First-principles data

adsorbate-free Rh(111), Br atom (bonded to Si) of intact adsorbed SiBr4, coverage 1.01 per nm² by RPBE ΔSCF on r2SCAN+rVV10 geometries (remark: not checked against measurements; at best metastable, as a reacted form is lower; a charge-transfer final state, so the main line may lie higher) -> Br 3d5/2 binding energy shift relative to Br bonded to Si in gas-phase SiBr4 (work function of the adsorbate-free surface added) -1.29 eV
Si(100)(2×1) with two F atoms per dimer (one on each Si), etch step (*Si)2(*SiF)SiF + H2O(g) → (*Si)2SiF(OH) + *SiHF (H2O breaking the Si-Si dimer bond), 1.18 nm² cell by transition-state theory on HSE06-D3(BJ)//r2SCAN+rVV10 (remark: r2SCAN+rVV10 missed its lab check on barriers) -> log10 of the rate constant in s⁻¹ for passage from the adsorbed state through the TS at 25 °C -7.2, log10 of the rate constant in s⁻¹ for passage from the adsorbed state through the TS at 250 °C 1.1, log10 of the rate constant in s⁻¹ for passage from the adsorbed state through the TS at 600 °C 5.5
In-Ga-O in the amorphous phase (In:Ga at. ratio 1:2), Ga atom (neighbours O at 1.90, 1.98, 2.04 and 2.04 Å; H at 1.57 Å; nearest metal Ga at 3.12 Å; 1.57 Å from the defect) at an O vacancy holding two H (charge 0; as two H on metals; the missing O was bonded to 1 In and 2 Ga; nearest metals Ga at 2.0 Å, Ga at 2.2 Å, In at 2.3 Å, Ga at 2.8 Å and Ga at 3.5 Å) by HSE06 on r2SCAN geometries (remark: such values missed their lab check; a learned potential made the glass) -> ⁷¹Ga C_Q -21.5 MHz, EFG asymmetry parameter η 0.39
clean Pd(111) surface after uptake of 1.3 O atoms/nm², 0.79 nm² cell by r2SCAN+rVV10 (remark: its electronic state is in doubt; r2SCAN+rVV10's magnetism here may be an artefact) -> average Bader partial charge on added O in an fcc hollow with 3-fold Pd coordination -0.74 e, average bond distance r(O–Pd) at the fcc adsorption site (added O coordinated by 3 Pd) 1.978 Å
outward diffusion of F at the Ir(111) surface, the most weakly bound atom of an adsorbed layer of 10.3 F atoms/nm² (6 per cell), with the others left on the surface, from its most stable site 2.15 to 4.3 Å deep to that on the surface by BEEF-vdW on rescaled rev-vdW-DF2 geometries (remark: not checked against measurements; the saddle leads to a state with a displaced host atom; not the effective barrier, as the route passes a lower minimum that would trap the atom) -> ETS − EIS without zero-point energy -0.02 eV
C (space group Fd-3m), substitutional tungsten, charge +2, W relaxed off the site by r2SCAN -> on-site force constant of W along the softest direction 34.5 eV/Å², on-site force constant of W along the intermediate principal axis 79.7 eV/Å², on-site force constant of W along the stiffest direction 79.7 eV/Å²
Al2SiO5 in the amorphous state, reaction Si-O + H2 → Si-H + H-O of one molecule with one Si-O bond, at one 1.57 Å bond picked for a low transition state, with the attacked Si bonded to 4 O, and the leaving O to 1 Si and 1 Al at an angle of 147° to the bond by PBE0-D3(BJ) on r2SCAN+rVV10 geometries (remark: not checked against measurements; a learned potential made the glass; the search is unsure in glasses with a metal) -> E(pre-reaction complex) − E(empty glass) − E(free molecule) 0.05 eV
gas-phase dissociative ionization e⁻ + Cu(acac)(PMe3) → Cu(PMe3) + acac⁺ (rearranged) + 2 e⁻, acac: acetylacetonato by B2GP-PLYP-D3(BJ)//ωB97X-D3(BJ) (remark: not checked against measurements) -> thermodynamic threshold (T = 0 K) 12.89 eV
fluorinated monoclinic ZrO2(-111), with 18.0 F per nm², top Zr atom (originally bonded to 6 F; already out on the surface, 6.4 Å from its lattice site) carrying 1 Br (the surface has 1 F fewer), in a rebuilt form of the surface, 1.33 nm² cell by r2SCAN+rVV10 (remark: the surface has many rebuilt forms, and lower ones may exist; the surface is metastable, as it has a lower form) -> net Bader charge on the Zr atom 2.71 e, outward displacement Δz of the zirconium atom -0.01 Å, shortest bond distance from the Zr atom to the surface 2.21 Å, number of remaining Zr–surface bonds 3
RuAl (space group Pm-3m), in tension along [210], other stresses relaxed by r2SCAN (remark: past the first instability in r2SCAN) -> d(Ru–Ru) (most elongated Ru–Ru bond, tensile strain ε = 22.5%) 3.706 Å
hexagonal La2O3 (space group P-3m1), native oxygen interstitial complexed with substitutional yttrium on the lanthanum site, charge 0, on the O site with 6 La at 2.73 Å, atom: O with 1 O at 1.46 Å, 1 Y at 2.32 Å and 3 La at 2.49 to 3.12 Å, part of the defect by r2SCAN -> ground-state Bader charge of O -0.77 e
a free-standing (100) film of 6 cation layers cut from polar orthorhombic (Pca21) ZrO2, polar axis c, 1×2 cell, bare, doped with 2 Lu for Zr and 1 O vacancy per 51 Å² cell, dopants in the middle layers by r2SCAN+rVV10 (remark: not checked against measurements; the doped film is only metastable) -> site-averaged lutetium effective coordination number 5.9, average bond length d_avg at the Lu site 2.176 Å, average Bader effective charge of Lu 2.09 e, minimum distance between lutetium atoms 3.75 Å, separation of the closest Lu–V_O pair 2.17 Å, mean per-bond change in bond vector at large distances from the dopants 0.12 Å
subsurface interstitial O beneath the Mo/Si-terminated tetragonal MoSi2(110) surface, the most weakly bound atom of an adsorbed layer of 9.3 O atoms/nm² (5 per cell), with the others left on the surface, most stable site 2.15 to 4.3 Å deep by BEEF-vdW on rescaled rev-vdW-DF2 geometries (remark: the same calculation in rev-vdW-DF2 missed its lab check on pure metals) -> relative energy vs. surface O 3.13 eV
amorphous InGaZnO4 loaded with 3.4 nm⁻² HBr, starting from the bare surface, recoil ejection of Br from the surface, kick along the outward normal to the Br atom, which has 1 Br-In bond to the surface and is outermost, 1.16 nm² cell at 0 K by r2SCAN (remark: a learned potential made the glass) -> Br–In bond length to the surface before the recoil 2.54 Å, initial Bader charge of the Br recoil atom -0.59 e, mean Bader charge on the bonded In neighbors before the kick 1.84 e
protolysis reaction TaF5(g) + CH3C(O)OH(g) → Ta(CH3C(O)O)F4(g) + HF(g) by ωB97M-V//ωB97X-D3(BJ) (remark: this method missed its lab check on activation energies; the saddle lies below the separated products) -> activation enthalpy ΔH‡ at 298 K for the singlet pathway from isolated reactants -24.2 kJ/mol
ZrN (space group Fm-3m), Ge on N's site by r2SCAN -> Bader charge on Ge -1.73 e, Ge site moment, m(Ge) 0 μB, V_rel 15.7 Å3, minimum Ge-Zr distance 2.46 Å
the reaction Ru(cymene)(tmm)* → Ru(cyclo[C(C(CH3)2)CHCHC(CH3)CHCH])(tmm)* + H* on Ru(0001) precovered with 1.9 tmm per nm², 1.59 nm² cell, cymene: p-cymene, tmm: trimethylenemethane by rev-vdW-DF2 (remark: this method missed its lab check on clean surfaces' barriers; the barrier may be too high, as the path starts above the reactants' lowest state; it binds differently on the clean surface) -> TS energy shift, covered minus clean surface, gas-referenced 1.60 eV
monoclinic Ga2O3, vacancy on the gallium sublattice complexed with substitutional fluorine on the oxygen site, on the Ga site with 4 O neighbours at a mean 1.84 Å and the O site with 3 Ga neighbours at a mean 1.91 Å, net spin 2 μB at charge 0 and 1 μB at charge -1 by HSE06 -> (0/−) CTL above the VBM 1.20 eV, (0/−) CTL below the CBM 3.01 eV
I* on Si-terminated TaSi2(10-12) with F preadsorbed at a coverage of 15.7 nm⁻², 1.53 nm² cell by rev-vdW-DF2 (remark: the surface itself rearranges; the layer rearranges into a lower form than its reference; the layer has a lower arrangement that the search missed; the search may have missed a lower arrangement of the layer; may include a further rebuilding of the surface) -> shortest I-Si distance (adsorbate I, surface Si) 2.45 Å
Nb2N (space group P-31m), vacancy-mediated antimony diffusion, on Nb's site, paired with a vacancy of Nb by r2SCAN -> Bader charge on Sb in the most stable configuration -0.81 e, magnetic moment of Sb in the lowest-energy state 0 μB, defect relaxation volume in the ground state 3.5 Å3, shortest Sb-Nb distance in the lowest-energy state 2.65 Å, shortest Sb-N distance in the lowest-energy state 3.17 Å
adsorbate-free Cu(111), Cl atom (bonded to W, and to 2 Cu of the surface; one of 2 alike) of intact adsorbed WCl5, coverage 1.14 per nm² by r2SCAN ΔSCF on r2SCAN+rVV10 geometries (remark: not checked against measurements; may be in another magnetic state) -> Cl 2p3/2 binding energy shift relative to Cl bonded to H in gas-phase HCl (work function of the adsorbate-free surface added) -4.71 eV, Cl 2p3/2 BE shift, initial-state part (adsorbate-free surface WF added, reference: Cl bonded to H in gas-phase HCl) 0.50 eV, Cl 2p3/2 BE shift due to final-state effects, referenced to Cl bound to H in HCl vapor (WF of the adsorbate-free surface added to the BE) -5.21 eV
rhombohedral YOF (space group R-3m), Sc on Y's site by HSE06 (remark: less sure for a partly filled d or f shell; a charge may not be stable; the carriers may be the host's own; the host's gap may be too narrow) -> (0/−) CTL above the VBM 6.21 eV, (0/−) CTL below the CBM 0.43 eV, (−/2−) CTL above the VBM 6.22 eV, (−/2−) CTL below the CBM 0.42 eV
amorphous Na2Si2O5, reaction Na-O + HF → Na-F + H-O of one molecule with one Na-O bond, at one 2.55 Å bond picked for a low transition state, with the attacked Na bonded to 5 O, and the leaving O to 1 Si and 3 Na at angles of 84°, 89° and 161° to the bond by rev-vdW-DF2 on r2SCAN+rVV10 geometries (remark: the same calculation in r2SCAN+rVV10 missed its lab check on reaction energies; a learned potential made the glass; other bonds change too; the search is unsure in glasses with a metal; the molecule falls apart with no barrier; the attacked bond doesn't fully break) -> ΔE_rxn (vs. free molecule + empty glass, negative = favourable) -1.63 eV
GaN (wurtzite), Mg content 8.33% and Si content 8.33% of cation sites, (0001) film at +2% biaxial strain, one quasi-random Ga40Mg4Si4N48 cell, single domain by r2SCAN+rVV10 (remark: not checked against measurements) -> stress-form piezoelectric constant (e33) 1.08 C m⁻², stress-form piezoelectric constant (e31) -0.25 C m⁻², stress-form piezoelectric constant (e15) -0.19 C m⁻², effective piezoelectric stress coefficient e31,f of a clamped film -0.54 C m⁻²
a CuInP2S6-type monolayer of CuLaP2Se6, in a form that is antipolar, with alternate rows of cells reversed, on the polar form's lattice by LDA (remark: not checked against measurements) -> total energy referenced to the polar configuration -292.40 meV per 10-atom cell
atomic I adsorbed on Ni/Si-terminated NiSi(111) precovered with 1.9 acac per nm², 1.54 nm² cell, acac: acetylacetonate by rev-vdW-DF2 (remark: this method missed its lab check on clean surfaces; the clean surface's cell may differ in width) -> weakening of adsorption relative to the clean surface (positive if weaker) 0.01 eV
SiH2Cl2* → SiHCl2* + H* on a CoSi(100) slab (Co/Si-terminated) with a preadsorbed EtCp coverage of 1.9 nm⁻², 1.56 nm² cell by harmonic transition-state theory on RPBE//rev-vdW-DF2 (remark: it may split as it lands) -> log10(k1/s⁻¹), forward step, T = 200 °C 11.1, log10(k1/s⁻¹), forward step, T = 300 °C 11.5, log10(k1/s⁻¹), forward step, T = 400 °C 11.8
amorphous In-Ga-Zn oxide (In:Ga:Zn = 2:3:1), O atom (bonded to 2 In and 1 Ga; to 2 In and 2 Ga without the defect; 3.11 Å from the defect) at interstitial H (charge +1; as a hydroxyl; nearest metals Ga at 2.6 Å, Zn at 2.6 Å, In at 2.7 Å, In at 2.7 Å and In at 2.7 Å) by r2SCAN (remark: not checked against measurements; a learned potential made the glass; the structure isn't a minimum in HSE06; includes a lasting rearrangement of the glass; without the cell's charged background, about 0.2 eV higher per unit of positive charge; with the core hole its sign may differ) -> initial-state oxygen 1s core-electron binding energy minus its mean value in the film without defects -0.01 eV, initial-state O 1s core-level binding energy shift relative to the same atom in the defect-free structure -0.61 eV
clean β-Si3N4(0001) surface, Si atom (in SiH3; bonded to 3 H, and to N of the surface) of reacted Si2H6 (split into SiH2 (on N and Si), H (on Si) and SiH3 (on N and Si)), coverage 0.67 per nm² by HSE06 ΔSCF on r2SCAN+rVV10 geometries (remark: not checked against measurements; the surface is metastable, as it has a lower form; other products may be lower) -> Si 2p3/2 CLS vs. the Si site with 3 H and one Si as bonded neighbors in gas-phase Si2H6 0.94 eV
gaseous CFI3, name: fluorotriiodomethane by G0W0@ωB97X-D3(BJ)//ωB97X-D3(BJ) -> EB of occupied level 1 (numbered from the HOMO, degenerate levels grouped) 9.4 eV, EB of occupied level 2 (numbered from the HOMO, degenerate levels grouped) 9.8 eV, EB of occupied level 3 (numbered from the HOMO, degenerate levels grouped) 10.6 eV, EB of occupied level 4 (numbered from the HOMO, degenerate levels grouped) 11.0 eV, EB of occupied level 5 (numbered from the HOMO, degenerate levels grouped) 12.7 eV, EB of occupied level 6 (numbered from the HOMO, degenerate levels grouped) 16.5 eV
adsorbate-free Mo(110), band of the C-C stretch of CH3 bonded to C (mixed with the bend of CH bonded to two C and two Mo; C-C stretch of C bonded to three C and Mo; one mode per cell) at the reacting site after the step Pt(MeCp)Me3 → Pt(MeCp)Me2* + Me*, 1.1 nm² cell by r2SCAN+rVV10 (remark: not checked against measurements; other bonds also changed, which the equation doesn't show; the product may have lower forms) -> infrared intensity I⊥ (per cell, field perpendicular to the surface plane) 0.4 km/mol
bare monoclinic HfO2(-111), surface Hf atom (bonded to 6 O, and to Cl of the adsorbate; 1.4 Å below the adsorbate-free surface's top heavy atom) beside intact adsorbed Cl2, coverage 0.76 per nm² by PBEsol ΔSCF on r2SCAN+rVV10 geometries (remark: its lab check passed, but had no case like this; its calibration, in a metal, may not carry over; at best metastable, as a reacted form is lower; less sure for a transition metal in a compound) -> Hf 4f7/2 binding energy (referenced to the vacuum level of the adsorbate-free surface, calibrated to one measured line) 21.28 eV